DFT results

1. amorphous In-Zn-O with In:Zn = 1:1, In atom (bonded to 6 O; 2.90 Å from the defect) at interstitial H (charge +1; as a hydroxyl; nearest metals Zn at 2.2 Å, In at 2.6 Å, In at 2.7 Å, In at 2.7 Å and In at 2.9 Å): r2SCAN (remark: such values missed their lab check, which had only other elements; a learned potential made the glass; the sign means little, as η is near 1) ¹¹⁵In quadrupole coupling C_Q (eQV_zz/h) 110 MHz, electric field gradient asymmetry parameter 0.98
2. amorphous In-Ga oxide (In:Ga = 1:1), O atom (bonded to 2 In and 1 Ga; 2.85 Å from the defect) at interstitial H (charge -1; as a hydroxyl; nearest metals Ga at 2.3 Å, Ga at 2.5 Å, In at 2.6 Å, Ga at 2.6 Å and In at 2.9 Å): LAK on r²SCAN geometries (remark: such values missed their lab check; a learned potential made the glass; metals trap two of the electrons, and in HSE06 such forms are almost never as stable as charge +1; includes a lasting rearrangement of the glass) ¹⁷O quadrupolar coupling constant C_Q 4.45 MHz
3. unmodified titanium (0001), ordered monolayer of the phosphonic acid C18H39O3P (R-PO(OH)2 → RPO3H* + ½ H2, R = octadecyl), 3.85 molecules/nm², 2 per cell: BEEF-vdW on rev-vdW-DF2 geometries (remark: not checked against measurements; r2SCAN+rVV10's magnetism here may be an artefact) WF of the uncoated surface 4.53 eV
4. h-BN (P63/mmc), vacancy of N, net spin 1 μB at charge 0 and 0 μB at charge -1: DD-r²SCAN acceptor level (0/-) above Ev 5.10 eV, acceptor level (0/-) below Ec 1.64 eV